Relaxed structures from a DFT study of these cases:
- a layer of atomic O on the Al-terminated NiAl(100) surface; 4.5 O atoms/nm²
- subsurface interstitial O under the Al-terminated NiAl(100) surface
- inward diffusion of O at the Al-terminated NiAl(100) surface
- outward diffusion of O at the Al-terminated NiAl(100) surface
- the transition state for diffusion of O into the Al-terminated NiAl(100) surface

They can include metastable forms, forms that only their symmetry keeps from distorting, and reference structures, such as a clean host or a free molecule. Many lattices were held, and may come from another functional. Learned potentials proposed many of the starting structures, and made any amorphous part.

A slab (40 Al, 32 Ni and 3 O atoms), relaxed in rev-vdW-DF2 with the first 24 atoms held:
75
Lattice="8.1419 0 0 0 8.1419 0 0 0 25" pbc="T T F"
Al 2.035 0 5.5
Al 6.106 0 5.5
Al 0 2.035 5.5
Al 4.071 2.035 5.5
Al 2.035 4.071 5.5
Al 6.106 4.071 5.5
Al 0 6.106 5.5
Al 4.071 6.106 5.5
Ni 0 0 6.939
Ni 4.071 0 6.939
Ni 2.035 2.035 6.939
Ni 6.106 2.035 6.939
Ni 0 4.071 6.939
Ni 4.071 4.071 6.939
Ni 2.035 6.106 6.939
Ni 6.106 6.106 6.939
Al 2.035 0 8.379
Al 6.106 0 8.379
Al 0 2.035 8.379
Al 4.071 2.035 8.379
Al 2.035 4.071 8.379
Al 6.106 4.071 8.379
Al 0 6.106 8.379
Al 4.071 6.106 8.379
Ni 4.068 0.018 9.831
Ni 2.046 2.025 9.822
Ni 6.088 2.044 9.838
Ni 4.08 4.059 9.824
Ni 8.137 4.063 9.84
Ni 6.105 6.112 9.827
Ni 2.043 6.108 9.863
Ni 0.002 8.141 9.863
Al 2.049 4.013 11.249
Al 2.049 0.005 11.287
Al 6.055 0.013 11.27
Al 4.053 2.037 11.307
Al 0.002 2.059 11.26
Al 6.104 4.085 11.279
Al 4.123 6.12 11.253
Al 8.129 6.093 11.259
Ni 7.999 0.128 12.612
Ni 2.21 5.956 12.583
Ni 6.099 2.048 12.7
Ni 0.002 4.067 12.7
Ni 4.096 4.101 12.733
Ni 6.106 6.145 12.74
Ni 4.044 0.023 12.806
Ni 2.022 1.973 12.776
O 1.121 7.126 13.704
Al 2.051 4.057 14.097
Al 8.093 2.023 14.237
Al 4.077 2.07 14.215
Al 6.086 4.03 14.178
Al 8.013 6.003 14.22
Al 6.128 0.047 14.267
Al 4.042 6.159 14.264
Al 2.055 0.188 14.618
Ni 8.121 4.072 15.582
Ni 6.094 6.09 15.615
Ni 4.134 0.126 15.7
Ni 1.987 2.321 15.732
Ni 4.124 4.088 15.709
Ni 6.047 2.012 15.853
Ni 8.064 0.236 16.079
Al 2.026 4.606 16.771
Ni 2.066 7.063 16.798
Al 8.055 6.164 17.04
Al 6.183 4.116 17.053
Al 4.227 6.096 17.135
Al 0.033 2.243 17.185
Al 3.98 2.288 17.181
Al 6.053 8.094 17.245
Al 3.345 0.027 18.392
O 4.929 7.26 18.474
O 3.587 1.688 18.773

A slab (40 Al, 32 Ni and 3 O atoms), relaxed in rev-vdW-DF2 with the first 24 atoms held:
75
Lattice="8.1419 0 0 0 8.1419 0 0 0 25" pbc="T T F"
Al 2.035 0 5.5
Al 6.106 0 5.5
Al 0 2.035 5.5
Al 4.071 2.035 5.5
Al 2.035 4.071 5.5
Al 6.106 4.071 5.5
Al 0 6.106 5.5
Al 4.071 6.106 5.5
Ni 0 0 6.939
Ni 4.071 0 6.939
Ni 2.035 2.035 6.939
Ni 6.106 2.035 6.939
Ni 0 4.071 6.939
Ni 4.071 4.071 6.939
Ni 2.035 6.106 6.939
Ni 6.106 6.106 6.939
Al 2.035 0 8.379
Al 6.106 0 8.379
Al 0 2.035 8.379
Al 4.071 2.035 8.379
Al 2.035 4.071 8.379
Al 6.106 4.071 8.379
Al 0 6.106 8.379
Al 4.071 6.106 8.379
Ni 4.089 -0.001 9.845
Ni 2.037 2.024 9.849
Ni 6.103 2.039 9.831
Ni 4.082 4.08 9.836
Ni 8.13 4.077 9.849
Ni 2.038 6.092 9.843
Ni 6.104 6.117 9.842
Ni 8.125 8.14 9.83
Al 2.034 8.097 11.241
Al 6.106 0.015 11.289
Al 4.096 2.044 11.269
Al 8.112 2.035 11.264
Al 2.04 4.061 11.254
Al 6.101 4.083 11.274
Al 4.08 6.117 11.273
Al 8.134 6.12 11.263
Ni 2.033 1.952 12.491
Ni 6.096 2.063 12.695
Ni 0.005 4.08 12.696
Ni 4.071 4.09 12.736
Ni 2.035 6.077 12.65
Ni 6.109 6.133 12.693
Ni 0.034 0.019 12.751
Ni 4.03 0.026 12.752
Al 6.109 0.051 14.129
Al 6.1 4.055 14.124
Al 0.022 6.13 14.148
Al 0.077 2.03 14.205
Al 2.039 4.152 14.177
Al 4.049 6.126 14.168
Al 3.992 2.052 14.26
Al 2.019 7.953 14.298
O 2.054 2.274 14.488
Ni 8.051 4.143 15.509
Ni 6.113 6.143 15.532
Ni 4.166 0.005 15.551
Ni 8.002 0.004 15.683
Ni 4.207 4.173 15.664
Ni 6.074 2.022 15.781
Ni 2.098 1.22 16.325
Ni 2.07 6.981 16.721
Al 2.008 4.422 16.798
Al 0.061 2.143 17.007
Al 6.233 4.122 17.03
Al 8.074 6.116 17.019
Al 4.222 6.077 17.106
Al 6.057 8.114 17.133
Al 4.047 2.428 17.227
Al 3.338 0.161 18.231
O 4.895 7.301 18.342
O 3.855 1.715 18.813

A slab (40 Al, 32 Ni and 3 O atoms), relaxed in rev-vdW-DF2 with the first 24 atoms held:
75
Lattice="8.1419 0 0 0 8.1419 0 0 0 25" pbc="T T F"
Al 2.035 0 5.5
Al 6.106 0 5.5
Al 0 2.035 5.5
Al 4.071 2.035 5.5
Al 2.035 4.071 5.5
Al 6.106 4.071 5.5
Al 0 6.106 5.5
Al 4.071 6.106 5.5
Ni 0 0 6.939
Ni 4.071 0 6.939
Ni 2.035 2.035 6.939
Ni 6.106 2.035 6.939
Ni 0 4.071 6.939
Ni 4.071 4.071 6.939
Ni 2.035 6.106 6.939
Ni 6.106 6.106 6.939
Al 2.035 0 8.379
Al 6.106 0 8.379
Al 0 2.035 8.379
Al 4.071 2.035 8.379
Al 2.035 4.071 8.379
Al 6.106 4.071 8.379
Al 0 6.106 8.379
Al 4.071 6.106 8.379
Ni 4.077 0.013 9.833
Ni 2.047 2.04 9.823
Ni 6.107 2.032 9.838
Ni 0.005 4.072 9.848
Ni 4.063 4.064 9.832
Ni 2.035 6.108 9.834
Ni 6.102 6.105 9.847
Ni 8.14 8.138 9.853
Al 2.067 0.016 11.255
Al 4.076 2.042 11.287
Al 0.021 2.053 11.268
Al 6.106 4.044 11.257
Al 2.04 4.073 11.268
Al 4.044 6.118 11.255
Al 8.13 6.099 11.275
Al 6.095 8.127 11.275
Ni 0.122 0.074 12.634
Ni 5.959 5.978 12.629
Ni 2.049 2.021 12.71
Ni 6.141 1.986 12.658
Ni 0.009 4.093 12.722
Ni 4.073 4.111 12.731
Ni 2.015 6.15 12.668
Ni 4.069 8.141 12.778
O 7.049 6.935 13.981
Al 2.063 4.035 14.075
Al 8.139 1.999 14.219
Al 4.075 2.084 14.166
Al 6.117 3.962 14.153
Al 2.024 0.106 14.309
Al 6.027 0.208 14.295
Al 3.917 6.169 14.282
Al 0.43 6.119 14.46
Ni 8.118 4.042 15.517
Ni 4.05 0.174 15.637
Ni 4.14 4.055 15.644
Ni 6.072 5.959 15.631
Ni 2.054 2.223 15.681
Ni 6.133 1.97 15.945
Ni 0.075 0.255 16.132
Ni 2.037 6.868 16.433
Al 2.012 4.452 16.774
Al 6.221 4.098 17.087
Al 4.203 6.008 17.07
Al 8.042 6.138 17.15
Al 0.127 2.286 17.201
Al 4.054 2.331 17.209
Al 6.031 8.014 17.184
Al 3.175 0.022 18.057
O 4.762 7.245 18.342
O 3.411 1.621 18.668

A slab (40 Al, 32 Ni and 3 O atoms), relaxed in rev-vdW-DF2 with the first 24 atoms held:
75
Lattice="8.1419 0 0 0 8.1419 0 0 0 25" pbc="T T F"
Al 2.035 0 5.5
Al 6.106 0 5.5
Al 0 2.035 5.5
Al 4.071 2.035 5.5
Al 2.035 4.071 5.5
Al 6.106 4.071 5.5
Al 0 6.106 5.5
Al 4.071 6.106 5.5
Ni 0 0 6.939
Ni 4.071 0 6.939
Ni 2.035 2.035 6.939
Ni 6.106 2.035 6.939
Ni 0 4.071 6.939
Ni 4.071 4.071 6.939
Ni 2.035 6.106 6.939
Ni 6.106 6.106 6.939
Al 2.035 0 8.379
Al 6.106 0 8.379
Al 0 2.035 8.379
Al 4.071 2.035 8.379
Al 2.035 4.071 8.379
Al 6.106 4.071 8.379
Al 0 6.106 8.379
Al 4.071 6.106 8.379
Ni 2.043 2.041 9.846
Ni 6.117 2.025 9.832
Ni 0.002 4.057 9.839
Ni 4.094 4.1 9.825
Ni 6.096 6.096 9.838
Ni 4.056 8.137 9.841
Ni 8.119 8.114 9.845
Ni 2.035 6.128 9.854
Al 4.105 2.049 11.24
Al 2.058 4.121 11.244
Al 2.005 0.023 11.29
Al 0.016 2.004 11.267
Al 6.121 4.059 11.273
Al 4.061 6.123 11.29
Al 8.125 6.065 11.265
Al 6.061 8.105 11.27
Ni 2.146 2.145 12.53
Ni 6.129 1.993 12.618
Ni 0.039 4.026 12.719
Ni 4.109 4.095 12.737
Ni 6.077 6.048 12.726
Ni 2.012 6.197 12.701
Ni 8.022 8.014 12.685
Ni 4.005 0.034 12.765
Al 8.003 1.949 14.145
Al 2.085 4.16 14.111
Al 4.173 2.093 14.198
Al 6.165 4.003 14.172
Al 0.006 6.023 14.199
Al 4.04 6.161 14.201
Al 6.019 8.135 14.164
O 1.61 1.521 14.346
Al 1.983 7.902 14.488
Ni 0.061 3.913 15.621
Ni 6.059 6.038 15.558
Ni 4.081 0.205 15.707
Ni 4.224 4.16 15.701
Ni 7.844 7.939 15.689
Ni 6.219 1.953 15.915
Ni 2.368 2.475 15.917
Al 2.059 4.633 16.814
Ni 1.981 7.17 16.833
Al 0.357 1.704 16.931
Al 6.305 4.078 17.05
Al 8.045 6.049 17.065
Al 4.185 6.148 17.07
Al 6.05 8.05 17.196
Al 4.247 2.41 17.355
Al 3.372 0.127 18.352
O 4.912 7.244 18.412
O 3.791 1.711 18.885

A slab (40 Al, 32 Ni and 3 O atoms), relaxed in rev-vdW-DF2 with the first 24 atoms held:
75
Lattice="8.1419 0 0 0 8.1419 0 0 0 25" pbc="T T F"
Al 2.035 0 5.5
Al 6.106 0 5.5
Al 0 2.035 5.5
Al 4.071 2.035 5.5
Al 2.035 4.071 5.5
Al 6.106 4.071 5.5
Al 0 6.106 5.5
Al 4.071 6.106 5.5
Ni 0 0 6.939
Ni 4.071 0 6.939
Ni 2.035 2.035 6.939
Ni 6.106 2.035 6.939
Ni 0 4.071 6.939
Ni 4.071 4.071 6.939
Ni 2.035 6.106 6.939
Ni 6.106 6.106 6.939
Al 2.035 0 8.379
Al 6.106 0 8.379
Al 0 2.035 8.379
Al 4.071 2.035 8.379
Al 2.035 4.071 8.379
Al 6.106 4.071 8.379
Al 0 6.106 8.379
Al 4.071 6.106 8.379
Ni 8.134 0.005 9.834
Ni 2.028 2.018 9.823
Ni 6.117 2.042 9.833
Ni 0.001 4.06 9.829
Ni 4.082 4.074 9.822
Ni 6.11 6.123 9.835
Ni 4.062 0.002 9.867
Ni 2.031 6.102 9.865
Al 2.041 4.013 11.248
Al 6.127 0.021 11.292
Al 0.013 2.013 11.29
Al 4.066 2.06 11.255
Al 6.121 4.097 11.27
Al 4.082 6.108 11.26
Al 8.11 6.112 11.269
Al 2.007 8.133 11.291
Ni 1.908 5.94 12.627
Ni 4.133 0.13 12.652
Ni 6.101 2.101 12.671
Ni 0.021 4.046 12.696
Ni 4.09 4.092 12.671
Ni 6.098 6.142 12.734
Ni 2.04 1.967 12.76
Ni 0.015 8.132 12.799
O 2.909 7.104 13.885
Al 2.076 4.008 14.147
Al 6.006 0.089 14.208
Al 8.106 2.029 14.18
Al 4.167 2.161 14.205
Al 6.197 4.045 14.228
Al 4.205 5.964 14.2
Al 8.14 6.037 14.193
Al 1.943 0.255 14.621
Ni 6.074 6.175 15.626
Ni 7.908 8.033 15.574
Ni 0.171 3.906 15.734
Ni 2.402 2.338 15.881
Ni 4.274 4.244 15.872
Ni 4.137 0.512 15.96
Ni 6.271 2.07 15.965
Al 2.141 4.547 16.875
Al 0.39 1.718 16.964
Al 0.122 6.168 16.963
Ni 1.93 7.792 17.001
Al 6.382 4.236 17.06
Al 4.056 6.384 17.052
Al 6.14 8.093 17.224
Al 4.31 2.497 17.453
O 4.952 7.33 18.448
Al 3.483 0.285 18.623
O 3.986 1.88 19.05

A slab (40 Al, 32 Ni and 3 O atoms), relaxed in rev-vdW-DF2 with the first 24 atoms held:
75
Lattice="8.1419 0 0 0 8.1419 0 0 0 25" pbc="T T F"
Al 2.035 0 5.5
Al 6.106 0 5.5
Al 0 2.035 5.5
Al 4.071 2.035 5.5
Al 2.035 4.071 5.5
Al 6.106 4.071 5.5
Al 0 6.106 5.5
Al 4.071 6.106 5.5
Ni 0 0 6.939
Ni 4.071 0 6.939
Ni 2.035 2.035 6.939
Ni 6.106 2.035 6.939
Ni 0 4.071 6.939
Ni 4.071 4.071 6.939
Ni 2.035 6.106 6.939
Ni 6.106 6.106 6.939
Al 2.035 0 8.379
Al 6.106 0 8.379
Al 0 2.035 8.379
Al 4.071 2.035 8.379
Al 2.035 4.071 8.379
Al 6.106 4.071 8.379
Al 0 6.106 8.379
Al 4.071 6.106 8.379
Ni 2.037 2.035 9.844
Ni 6.094 2.038 9.833
Ni 4.061 4.081 9.842
Ni 2.047 6.099 9.849
Ni 6.096 6.113 9.836
Ni 0.008 8.132 9.835
Ni 4.074 8.132 9.839
Ni 0.006 4.076 9.854
Al -0.001 2.034 11.243
Al 4.052 2.026 11.262
Al 2.034 4.066 11.29
Al 6.1 4.092 11.256
Al 4.08 6.115 11.3
Al 8.139 6.097 11.264
Al 2.06 8.138 11.269
Al 6.102 8.136 11.276
Ni 6.063 2.055 12.592
Ni 0.023 8.114 12.6
Ni 2.061 2.003 12.733
Ni 4.084 4.062 12.685
Ni 8.109 4.095 12.698
Ni 2.041 6.124 12.707
Ni 4.095 0.01 12.768
Ni 6.117 6.12 12.751
Al 0.022 2.069 14
Al 2.096 4.115 14.138
Al 4.105 2.03 14.231
Al 6.073 4.002 14.176
Al 0.016 6.148 14.202
Al 4.066 6.067 14.216
Al 1.968 8.133 14.212
Al 6.073 8.101 14.261
O 7.158 1.114 15.211
Ni 0.093 4.073 15.486
Ni 2.016 2.13 15.551
Ni 6.122 5.957 15.618
Ni 3.94 8.095 15.602
Ni 4.071 4.009 15.822
Ni 2.054 6.148 15.752
Ni 8 7.672 16.242
Ni 5.562 1.818 16.344
Al 7.972 1.897 16.775
Al 6.171 3.952 17.015
Al 1.97 4.067 17.034
Al 4.032 6.016 17.146
Al 1.912 8.127 17.203
Al 8.118 5.728 17.327
Al 5.89 7.865 17.434
Al 3.64 1.958 17.451
O 4.931 6.792 18.427
O 2.652 0.942 18.471

A slab (40 Al, 32 Ni and 3 O atoms), relaxed in rev-vdW-DF2 with the first 24 atoms held:
75
Lattice="8.1419 0 0 0 8.1419 0 0 0 25" pbc="T T F"
Al 2.035 0 5.5
Al 6.106 0 5.5
Al 0 2.035 5.5
Al 4.071 2.035 5.5
Al 2.035 4.071 5.5
Al 6.106 4.071 5.5
Al 0 6.106 5.5
Al 4.071 6.106 5.5
Ni 0 0 6.939
Ni 4.071 0 6.939
Ni 2.035 2.035 6.939
Ni 6.106 2.035 6.939
Ni 0 4.071 6.939
Ni 4.071 4.071 6.939
Ni 2.035 6.106 6.939
Ni 6.106 6.106 6.939
Al 2.035 0 8.379
Al 6.106 0 8.379
Al 0 2.035 8.379
Al 4.071 2.035 8.379
Al 2.035 4.071 8.379
Al 6.106 4.071 8.379
Al 0 6.106 8.379
Al 4.071 6.106 8.379
Ni 8.141 0.016 9.843
Ni 2.045 2.03 9.83
Ni 4.076 4.057 9.817
Ni 2.045 6.101 9.846
Ni 6.097 6.105 9.837
Ni 4.065 0.015 9.859
Ni 6.09 2.043 9.855
Ni 0.008 4.063 9.854
Al 0 6.115 11.229
Al 2.025 0.013 11.271
Al 6.101 0.011 11.263
Al 8.137 2.044 11.274
Al 4.049 2.059 11.309
Al 2.071 4.041 11.258
Al 6.101 4.066 11.27
Al 4.072 6.092 11.257
Ni 2.049 6.057 12.642
Ni 6.085 6.101 12.645
Ni 4.031 0.001 12.676
Ni 0.009 0.058 12.68
Ni 6.101 2.05 12.71
Ni 0.09 4.051 12.678
Ni 1.975 2.049 12.794
Ni 4.052 4.095 12.819
Al 0.003 6.118 13.973
Al 6.108 0.006 14.075
Al 6.224 4.067 14.069
Al 3.95 2.056 14.182
Al 4.066 6.149 14.175
Al 2.042 7.983 14.164
Al 0.022 2.062 14.34
Al 2.037 4.137 14.267
Ni 4.19 0.058 15.54
Ni 5.941 1.987 15.462
Ni 6.223 6.133 15.455
Ni 8.115 7.999 15.508
Ni 4.404 4.17 15.605
Ni 2.005 1.5 15.818
O 1.374 4.839 15.875
Ni 2.279 7.154 16.641
Al 0.142 5.95 16.735
Al 6.503 3.949 16.811
Ni 7.807 1.954 16.93
Al 4.05 2.321 17
Al 1.401 3.412 16.994
Al 4.391 6.045 17.031
Al 6.212 0.075 17.082
Al 0.833 0.267 17.893
Al 3.573 0.037 18.305
O 5.139 7.236 18.277
O 3.972 1.684 18.629

A slab (40 Al, 32 Ni and 3 O atoms), relaxed in rev-vdW-DF2 with the first 24 atoms held:
75
Lattice="8.1419 0 0 0 8.1419 0 0 0 25" pbc="T T F"
Al 2.035 0 5.5
Al 6.106 0 5.5
Al 0 2.035 5.5
Al 4.071 2.035 5.5
Al 2.035 4.071 5.5
Al 6.106 4.071 5.5
Al 0 6.106 5.5
Al 4.071 6.106 5.5
Ni 0 0 6.939
Ni 4.071 0 6.939
Ni 2.035 2.035 6.939
Ni 6.106 2.035 6.939
Ni 0 4.071 6.939
Ni 4.071 4.071 6.939
Ni 2.035 6.106 6.939
Ni 6.106 6.106 6.939
Al 2.035 0 8.379
Al 6.106 0 8.379
Al 0 2.035 8.379
Al 4.071 2.035 8.379
Al 2.035 4.071 8.379
Al 6.106 4.071 8.379
Al 0 6.106 8.379
Al 4.071 6.106 8.379
Ni 8.135 0.001 9.832
Ni 2.041 2.032 9.833
Ni 0.004 4.067 9.845
Ni 4.077 4.067 9.827
Ni 2.032 6.112 9.839
Ni 6.107 6.107 9.846
Ni 4.066 0.009 9.853
Ni 6.109 2.029 9.856
Al 2.048 4.059 11.248
Al 4.073 6.113 11.249
Al 2.013 0.019 11.274
Al 0.016 2.017 11.276
Al 4.073 2.04 11.282
Al 6.113 4.06 11.262
Al 8.134 6.114 11.254
Al 6.104 8.14 11.284
Ni 2.048 6.104 12.643
Ni 6.167 2.033 12.708
Ni 0.041 4.042 12.67
Ni 4.065 4.129 12.673
Ni 6.082 6.078 12.688
Ni 4.005 8.102 12.691
Ni 0.009 0.007 12.752
Ni 2.016 2.057 12.753
Al 0.039 6.037 14.045
Al 4.091 2.059 14.057
Al 6.101 4.04 14.101
Al 6.035 8.113 14.097
Al 2.084 4.153 14.159
Al 2.037 8.105 14.22
Al 0.019 2.083 14.292
Al 3.995 6.148 14.279
Ni 5.942 1.962 15.502
Ni 2.248 2.187 15.496
Ni 6.193 6.047 15.455
Ni 8.05 7.954 15.483
Ni 4.077 0.102 15.662
Ni 4.149 4.191 15.738
Ni 8.053 1.971 16.753
Al 6.582 3.828 16.8
Al 0.012 6.104 16.848
Ni 2.732 6.457 16.754
Al 6.292 0.148 17.02
Al 1.654 0.421 16.961
Al 4.134 2.264 17.089
Al 1.47 3.666 17.058
Al 4.904 5.785 17.413
O 1.343 5.306 17.69
Al 3.811 8.018 18.339
O 5.472 7.29 18.383
O 3.907 1.572 18.688

A slab (40 Al, 32 Ni and 3 O atoms), relaxed in rev-vdW-DF2 with the first 24 atoms held:
75
Lattice="8.1419 0 0 0 8.1419 0 0 0 25" pbc="T T F"
Al 2.035 0 5.5
Al 6.106 0 5.5
Al 0 2.035 5.5
Al 4.071 2.035 5.5
Al 2.035 4.071 5.5
Al 6.106 4.071 5.5
Al 0 6.106 5.5
Al 4.071 6.106 5.5
Ni 0 0 6.939
Ni 4.071 0 6.939
Ni 2.035 2.035 6.939
Ni 6.106 2.035 6.939
Ni 0 4.071 6.939
Ni 4.071 4.071 6.939
Ni 2.035 6.106 6.939
Ni 6.106 6.106 6.939
Al 2.035 0 8.379
Al 6.106 0 8.379
Al 0 2.035 8.379
Al 4.071 2.035 8.379
Al 2.035 4.071 8.379
Al 6.106 4.071 8.379
Al 0 6.106 8.379
Al 4.071 6.106 8.379
Ni 2.036 2.04 9.839
Ni 6.094 2.021 9.85
Ni 4.076 4.07 9.838
Ni 8.14 4.057 9.835
Ni 2.047 6.118 9.83
Ni 6.112 6.109 9.839
Ni 8.131 8.14 9.827
Ni 4.074 0.012 9.856
Al 2.018 0.025 11.26
Al 8.137 2.005 11.272
Al 4.054 2.052 11.292
Al 2.05 4.075 11.254
Al 6.105 4.064 11.267
Al 0.009 6.1 11.257
Al 4.098 6.12 11.261
Al 6.106 8.124 11.298
Ni 0.015 4.05 12.637
Ni 2.075 6.161 12.597
Ni 4.005 0.012 12.736
Ni 1.994 2.024 12.738
Ni 6.1 2.023 12.672
Ni 4.09 4.14 12.741
Ni 6.141 6.072 12.721
Ni 0.018 8.085 12.758
Al 4.075 2.063 14.138
Al 2.066 4.077 14.057
Al 6.054 8.134 14.149
Al 8.1 1.989 14.172
Al 6.169 4.01 14.16
Al 0.021 6.078 14.168
Al 4.057 6.156 14.182
Al 1.968 0.021 14.296
O 1.363 5.349 15.26
Ni 4.007 0.125 15.588
Ni 2.042 2.19 15.582
Ni 6.112 6.038 15.556
Ni 4.189 4.051 15.653
Ni 7.911 8.05 15.714
Ni 6.028 1.937 15.75
Ni 8.019 3.792 15.835
Ni 2.005 6.945 16.615
Al 2.024 4.421 16.813
Al 0.086 1.809 17.024
Al 4.198 6.033 17.033
Al 3.988 2.235 17.105
Al 6.126 4.008 17.111
Al 7.98 6.045 17.144
Al 5.957 8.064 17.109
Al 3.2 8.126 18.178
O 4.814 7.247 18.341
O 3.406 1.633 18.643

A slab (40 Al, 32 Ni and 3 O atoms), relaxed in rev-vdW-DF2 with the first 24 atoms held:
75
Lattice="8.1419 0 0 0 8.1419 0 0 0 25" pbc="T T F"
Al 2.035 0 5.5
Al 6.106 0 5.5
Al 0 2.035 5.5
Al 4.071 2.035 5.5
Al 2.035 4.071 5.5
Al 6.106 4.071 5.5
Al 0 6.106 5.5
Al 4.071 6.106 5.5
Ni 0 0 6.939
Ni 4.071 0 6.939
Ni 2.035 2.035 6.939
Ni 6.106 2.035 6.939
Ni 0 4.071 6.939
Ni 4.071 4.071 6.939
Ni 2.035 6.106 6.939
Ni 6.106 6.106 6.939
Al 2.035 0 8.379
Al 6.106 0 8.379
Al 0 2.035 8.379
Al 4.071 2.035 8.379
Al 2.035 4.071 8.379
Al 6.106 4.071 8.379
Al 0 6.106 8.379
Al 4.071 6.106 8.379
Ni 4.07 0.009 9.836
Ni 8.134 0.004 9.832
Ni 2.046 2.031 9.831
Ni 6.09 2.037 9.85
Ni 4.078 4.067 9.841
Ni 8.138 4.065 9.85
Ni 2.052 6.107 9.842
Ni 6.103 6.107 9.843
Al 0.002 6.105 11.246
Al 2.041 0.009 11.267
Al 0 2.034 11.257
Al 4.056 2.03 11.299
Al 2.047 4.055 11.254
Al 6.103 4.075 11.282
Al 4.094 6.119 11.272
Al 6.081 8.136 11.274
Ni 8.13 0.007 12.615
Ni 2.069 6.116 12.621
Ni 2.004 2.005 12.741
Ni 6.104 1.999 12.687
Ni 0.021 4.053 12.668
Ni 4.072 4.093 12.703
Ni 6.114 6.137 12.744
Ni 4.035 8.133 12.789
Al 6.093 4.008 14.111
Al 2.048 4.101 14.086
Al 0.026 6.094 14.062
Al 6.155 0.009 14.227
Al 8.116 1.99 14.186
Al 4.073 2.058 14.176
Al 4.014 6.134 14.222
Al 2.034 0.053 14.284
O 0.997 7.064 15.333
Ni 8.102 4.077 15.481
Ni 6.087 5.993 15.522
Ni 4.112 0.112 15.631
Ni 2.011 2.261 15.645
Ni 6.088 2.002 15.746
Ni 4.118 4.067 15.668
Ni 0.001 0.433 16.177
Al 2.029 4.483 16.828
Al 8.1 6.18 16.877
Ni 2.213 6.976 16.874
Al 6.184 4.059 17.014
Al 3.986 2.216 17.111
Al 4.315 6.031 17.134
Al 6.099 8.058 17.128
Al 0.099 2.41 17.263
O 5.057 7.227 18.423
Al 3.468 8.116 18.407
O 3.687 1.647 18.737

A slab (40 Al, 32 Ni and 3 O atoms), relaxed in rev-vdW-DF2 with the first 24 atoms held:
75
Lattice="8.1419 0 0 0 8.1419 0 0 0 25" pbc="T T F"
Al 2.035 0 5.5
Al 6.106 0 5.5
Al 0 2.035 5.5
Al 4.071 2.035 5.5
Al 2.035 4.071 5.5
Al 6.106 4.071 5.5
Al 0 6.106 5.5
Al 4.071 6.106 5.5
Ni 0 0 6.939
Ni 4.071 0 6.939
Ni 2.035 2.035 6.939
Ni 6.106 2.035 6.939
Ni 0 4.071 6.939
Ni 4.071 4.071 6.939
Ni 2.035 6.106 6.939
Ni 6.106 6.106 6.939
Al 2.035 0 8.379
Al 6.106 0 8.379
Al 0 2.035 8.379
Al 4.071 2.035 8.379
Al 2.035 4.071 8.379
Al 6.106 4.071 8.379
Al 0 6.106 8.379
Al 4.071 6.106 8.379
Ni 4.076 -0.001 9.836
Ni 8.133 0.006 9.842
Ni 2.039 2.033 9.841
Ni 6.114 2.018 9.846
Ni 4.08 4.067 9.829
Ni 2.031 6.122 9.835
Ni 6.093 6.118 9.838
Ni 0.004 4.063 9.851
Al 2.047 4.073 11.247
Al 2.037 0.023 11.27
Al 0.016 2.027 11.289
Al 4.072 2.013 11.271
Al 6.121 4.071 11.256
Al 4.066 6.119 11.281
Al 8.117 6.113 11.257
Al 6.092 8.128 11.304
Ni 4.109 4.056 12.599
Ni 2.002 6.163 12.607
Ni 6.099 2.025 12.673
Ni 0.007 4.089 12.68
Ni 6.076 6.091 12.736
Ni 0.006 8.123 12.717
Ni 2.075 2.005 12.758
Ni 4.024 8.132 12.8
Al 2.02 4.046 14.017
Al 8.108 1.981 14.141
Al 6.099 0.01 14.202
Al 4.106 2.114 14.208
Al 6.122 4.036 14.155
Al 0.038 6.103 14.154
Al 4.107 6.169 14.246
Al 2.016 8.117 14.315
O 2.92 5.145 15.186
Ni 0.041 3.957 15.54
Ni 1.985 2.101 15.594
Ni 6.221 6.065 15.601
Ni 4.089 0.194 15.685
Ni 8.089 8.117 15.702
Ni 6.092 1.996 15.766
Ni 4.506 4.069 16.013
Al 2.145 4.479 16.75
Ni 2.204 7.055 16.765
Al 0.094 1.967 17.02
Al 0.052 6.095 17.013
Al 6.133 8.101 17.115
Al 3.908 2.235 17.177
Al 6.46 4.025 17.211
Al 4.421 6.059 17.258
Al 3.461 8.132 18.379
O 5.101 7.315 18.466
O 3.574 1.652 18.791
